Computed values

Task: estimate the r2SCAN+rVV10 result for Al3InTe4 (space group P6_3mc) (calculated at 600 K).
Answer: frequency below which phonons contribute 50% of κL in 100 nm grains 59 cm^-1 and frequency below which phonons contribute 90% of κL in 100 nm grains 90 cm^-1

Q: What does r2SCAN+rVV10 give for As4CdGe2Mg (space group I-4) (calculated at 600 K)?
A: The frequency below which phonons contribute 50% of κL in 100 nm grains is 47 cm^-1 and the frequency below which phonons contribute 90% of κL in 100 nm grains is 131 cm^-1.

Q: What does r2SCAN+U give for tavorite FeHLiO5P (calculated at 600 K)?
A: The frequency below which phonons contribute 50% of κL in 100 nm grains is 89 cm^-1 and the frequency below which phonons contribute 90% of κL in 100 nm grains is 203 cm^-1.

Q: What does r2SCAN give for Ba3Ge2Mg (space group Ibam) (calculated at 300 K)?
A: The frequency below which phonons contribute 50% of κL in 100 nm grains is 34 cm^-1 and the frequency below which phonons contribute 90% of κL in 100 nm grains is 80 cm^-1.

Q: What does r2SCAN give for Ho3GaS6 (space group Cmc21) (at 300 K)?
A: The frequency below which phonons contribute 50% of κL in 100 nm grains is 45 cm^-1 and the frequency below which phonons contribute 90% of κL in 100 nm grains is 116 cm^-1.

Task: estimate the r2SCAN result for GeSiSn2 (space group I-42d) (calculated at 600 K).
Answer: frequency below which phonons contribute 50% of κL in 100 nm grains 56 cm^-1 and frequency below which phonons contribute 90% of κL in 100 nm grains 118 cm^-1

Task: estimate the r2SCAN result for AlGaO3 (space group Pna2_1) (calculated at 300 K).
Answer: frequency below which phonons contribute 50% of κL in 100 nm grains 87 cm^-1 and frequency below which phonons contribute 90% of κL in 100 nm grains 300 cm^-1

Task: estimate the r2SCAN+rVV10 result for AgBaP (space group P6_3/mmc) (calculated at 600 K).
Answer: frequency below which phonons contribute 50% of κL in 100 nm grains 65 cm^-1 and frequency below which phonons contribute 90% of κL in 100 nm grains 114 cm^-1

Q: What does r2SCAN give for CeClO4V (space group C2/m) (calculated at 600 K)?
A: The frequency below which phonons contribute 50% of κL in 100 nm grains is 59 cm^-1 and the frequency below which phonons contribute 90% of κL in 100 nm grains is 693 cm^-1.

Q: What does r2SCAN give for BCu2InSe4 (space group I-4) (calculated at 300 K)?
A: The frequency below which phonons contribute 50% of κL in 100 nm grains is 43 cm^-1 and the frequency below which phonons contribute 90% of κL in 100 nm grains is 87 cm^-1.

Task: estimate the r2SCAN+rVV10 result for BaCa2Bi2 (space group P-3m1) (at 600 K).
Answer: frequency below which phonons contribute 50% of κL in 100 nm grains 41 cm^-1 and frequency below which phonons contribute 90% of κL in 100 nm grains 67 cm^-1

Task: estimate the r2SCAN result for phenakite-type BeN4P2 (calculated at 300 K).
Answer: frequency below which phonons contribute 50% of κL in 100 nm grains 203 cm^-1 and frequency below which phonons contribute 90% of κL in 100 nm grains 425 cm^-1

Task: estimate the r2SCAN result for Ca6PdO8 (space group Fm-3m) (at 300 K).
Answer: frequency below which phonons contribute 50% of κL in 100 nm grains 111 cm^-1 and frequency below which phonons contribute 90% of κL in 100 nm grains 275 cm^-1

Q: What does r2SCAN+rVV10 give for In2Se3 (space group R-3c) (calculated at 600 K)?
A: The frequency below which phonons contribute 50% of κL in 100 nm grains is 43 cm^-1 and the frequency below which phonons contribute 90% of κL in 100 nm grains is 121 cm^-1.

Task: estimate the r2SCAN result for La3O12Sc5 (space group Ia-3d) (calculated at 600 K).
Answer: frequency below which phonons contribute 50% of κL in 100 nm grains 46 cm^-1 and frequency below which phonons contribute 90% of κL in 100 nm grains 206 cm^-1

Task: estimate the r2SCAN result for Cd2CuGaS4 (space group Cm) (calculated at 300 K).
Answer: frequency below which phonons contribute 50% of κL in 100 nm grains 41 cm^-1 and frequency below which phonons contribute 90% of κL in 100 nm grains 102 cm^-1

Task: estimate the r2SCAN+rVV10 result for BaS3Se (space group Pnma) (calculated at 600 K).
Answer: frequency below which phonons contribute 50% of κL in 100 nm grains 39 cm^-1 and frequency below which phonons contribute 90% of κL in 100 nm grains 123 cm^-1

Q: What does r2SCAN give for CaF6MgZn (space group P-31c) (calculated at 300 K)?
A: The frequency below which phonons contribute 50% of κL in 100 nm grains is 77 cm^-1 and the frequency below which phonons contribute 90% of κL in 100 nm grains is 222 cm^-1.

Q: What does r2SCAN+rVV10 give for RbTaCl6 (space group C2/c) (at 300 K)?
A: The frequency below which phonons contribute 50% of κL in 100 nm grains is 32 cm^-1 and the frequency below which phonons contribute 90% of κL in 100 nm grains is 163 cm^-1.

Q: What does r2SCAN give for beta-O3PbTe (calculated at 300 K)?
A: The frequency below which phonons contribute 50% of κL in 100 nm grains is 30 cm^-1 and the frequency below which phonons contribute 90% of κL in 100 nm grains is 297 cm^-1.

Q: What does r2SCAN give for AlCaO6ScSi (space group C2) (calculated at 600 K)?
A: The frequency below which phonons contribute 50% of κL in 100 nm grains is 96 cm^-1 and the frequency below which phonons contribute 90% of κL in 100 nm grains is 325 cm^-1.

Task: estimate the r2SCAN result for La2O4Pd (space group P4/ncc) (calculated at 600 K).
Answer: frequency below which phonons contribute 50% of κL in 100 nm grains 58 cm^-1 and frequency below which phonons contribute 90% of κL in 100 nm grains 173 cm^-1

Task: estimate the r2SCAN+rVV10 result for AcCl3 (space group P6_3/m) (calculated at 300 K).
Answer: frequency below which phonons contribute 50% of κL in 100 nm grains 46 cm^-1 and frequency below which phonons contribute 90% of κL in 100 nm grains 135 cm^-1

Task: estimate the r2SCAN+rVV10 result for Bi2EuMg2 (space group P-3m1) (calculated at 300 K).
Answer: frequency below which phonons contribute 50% of κL in 100 nm grains 55 cm^-1 and frequency below which phonons contribute 90% of κL in 100 nm grains 78 cm^-1

Task: estimate the r2SCAN result for MgO6Ta2 (space group Pmn2_1) (calculated at 300 K).
Answer: frequency below which phonons contribute 50% of κL in 100 nm grains 85 cm^-1 and frequency below which phonons contribute 90% of κL in 100 nm grains 177 cm^-1

Task: estimate the r2SCAN+rVV10 result for Ba2Cs2S6U (space group C2/m) (calculated at 300 K).
Answer: frequency below which phonons contribute 50% of κL in 100 nm grains 44 cm^-1 and frequency below which phonons contribute 90% of κL in 100 nm grains 120 cm^-1

Q: What does r2SCAN+U give for Li2Co(SO4)2 (space group P21/c) (at 600 K)?
A: The frequency below which phonons contribute 50% of κL in 100 nm grains is 67 cm^-1 and the frequency below which phonons contribute 90% of κL in 100 nm grains is 193 cm^-1.

Q: What does r2SCAN+rVV10 give for BaS5Sn2 (space group Pccn) (calculated at 300 K)?
A: The frequency below which phonons contribute 50% of κL in 100 nm grains is 41 cm^-1 and the frequency below which phonons contribute 90% of κL in 100 nm grains is 150 cm^-1.

Task: estimate the r2SCAN+U result for CrO6Sr2V (space group Fm-3m) (calculated at 600 K).
Answer: frequency below which phonons contribute 50% of κL in 100 nm grains 149 cm^-1 and frequency below which phonons contribute 90% of κL in 100 nm grains 343 cm^-1

Task: estimate the r2SCAN+rVV10 result for Ag2BeSnTe4 (space group I-42m) (calculated at 300 K).
Answer: frequency below which phonons contribute 50% of κL in 100 nm grains 35 cm^-1 and frequency below which phonons contribute 90% of κL in 100 nm grains 64 cm^-1

Task: estimate the r2SCAN result for O3SeZn (space group P2_1/c) (calculated at 600 K).
Answer: frequency below which phonons contribute 50% of κL in 100 nm grains 48 cm^-1 and frequency below which phonons contribute 90% of κL in 100 nm grains 267 cm^-1

Task: estimate the r2SCAN result for AuLaOSe (space group Cmme) (calculated at 300 K).
Answer: frequency below which phonons contribute 50% of κL in 100 nm grains 78 cm^-1 and frequency below which phonons contribute 90% of κL in 100 nm grains 341 cm^-1